Within hybrid DFT (HSE06), a Mn(Ga)-O(N) pair in alpha-GaN (charge +1, spin 2, about Cs symmetry, nucleus: Ga with 4 N at 1.94 to 1.95 Å, 3.11 Å from the atom with the most spin, mean of 2 alike) (remark: the isotropic part lacks core polarization) is found to have a principal value of A(⁶⁹Ga) closest to zero of 12.2 MHz, a gallium-69 hyperfine parameter along the principal axis of second-strongest coupling of 13.1 MHz and a largest-magnitude principal value of the ⁶⁹Ga hyperfine tensor of 15.8 MHz.